Within PBEsol, monoclinic (P21/c) HfO2 with La on 6.25% of the cation sites and compensating vacancies on 1.56% of the O sites (clamped to the polar phase's (111) plane at -3% biaxial strain, in its own lowest orientation, one quasi-random Hf30La2O63 cell) (remark: not checked against measurements) is found to have a max(a$_{pc}$, b$_{pc}$, c$_{pc}$) of 5.303 angstrom.
Within r2SCAN, La-doped t-ZrO$_2$ (P42/nmc) with 6.25% cation substitution, 1.56% charge-compensating and 3.12% uncompensated O vacancies per O site (fully relaxed, single Zr$_{30}$La$_2$O$_{61}$ SQS) (remark: not checked against measurements) is found to have a max(a$_{pc}$, b$_{pc}$, c$_{pc}$) of 5.237 angstrom.